Compound, Space group, System, Method, Remark, Result
HfO2, Pca21, "Br migration by the interstitial mechanism, polar orthorhombic, charge +1", hybrid DFT (HSE06), -, migration barrier (along [1 0 0]) 1.29 eV
zincblende BN, -, "chromium diffusing interstitially, doubly positive, unpaired electrons: 2", hybrid DFT (HSE06), this method missed its lab check, migration barrier (in all three dimensions) 2.34 eV
Ga2ZnO4 spinel, -, "zinc vacancy migration, ion charge: 2, path: the easiest", HSE06 on a learned potential's paths, -, migration barrier 0.66 eV
θ-Al2O3, -, "fluorine diffusing interstitially, singly negative", RPA+ on HSE06's orbitals, this method missed its lab check, migration barrier (along [0 1 0]) 0.69 eV
monoclinic ZrO2, -, "tin diffusing interstitially, net charge 0", DFT (r2SCAN), this method missed its lab check, migration barrier (along [1 0 1]) 2.17 eV
tetragonal TiSrO3, "I4/mcm, #140", "nitrogen diffusing interstitially, triply positive", hybrid DFT (HSE06), -, migration barrier (within the (0 0 1) plane) 0.56 eV
β-Ga2O3, -, "molybdenum diffusing interstitially, doubly positive, unpaired electrons: 2", RPA+ on HSE06's orbitals, "In r2SCAN a form with the displaced host atom further from the guest, or the host further rearranged, lies up to 0.3 eV below the lowest compact form; this method missed its lab check", migration barrier (along [0 1 0]) 1.28 eV
orthorhombic YF3, -, "zinc diffusing interstitially, net charge 0", RPA+ on HSE06's orbitals, this method missed its lab check, migration barrier (along [0 1 0]) 0.39 eV
ordered zincblende SiGe, "F-43m, #216", "bromine diffusing interstitially, singly negative", hybrid DFT (HSE06), -, migration barrier (in all three dimensions) 1.39 eV
TiSi2, Fddd, "Al migration by the vacancy mechanism, C54, on Ti's site, paired with a vacancy of Ti", DFT (r2SCAN), -, migration barrier (within the (0 0 1) plane) 4.05 eV; upper bound on the migration barrier (in all three dimensions) 4.05 eV
orthorhombic Si2N2O, "Cmc21, #36", "zinc diffusing interstitially, net charge 0", DFT (r2SCAN), -, migration barrier (along [0 0 1]) 0.47 eV
4H-SiC, -, "vacancy-assisted diffusion of substitutional sulfur on silicon sites, singly positive, unpaired electrons: 1", RPA+ on r²SCAN's orbitals, "r2SCAN's gap at that k-point is only 0.27 eV in one structure, and the RPA is unsure at small gaps; The program warned of lost_moment; this method missed its lab check", migration barrier (within the (0 0 1) plane) 6.15 eV
HfSiO4, -, "Cu migration by the interstitial mechanism, zircon-type, charge +1", CCSD(T) embedded in RPA+, this method missed its lab check, migration barrier (along [0 0 1]) 0.06 eV
C, -, "Mg migration by the interstitial mechanism, diamond-cubic, charge +2", RPA+ on r²SCAN's orbitals, -, migration barrier (in all three dimensions) 2.14 eV
MgO, -, "P migration by the interstitial mechanism, rock-salt, charge -1", CCSD(T) embedded in RPA+, this method missed its lab check, migration barrier (in all three dimensions) 1.27 eV
zircon-type ZrSiO4, "I41/amd, #141", "hafnium diffusing interstitially, doubly positive", DFT (r2SCAN), "In r2SCAN a form with the displaced host atom further from the guest, or the host further rearranged, lies up to 0.1 eV below the lowest compact form", migration barrier (along [0 0 1]) 0.51 eV; upper bound on the migration barrier (in all three dimensions) 2.07 eV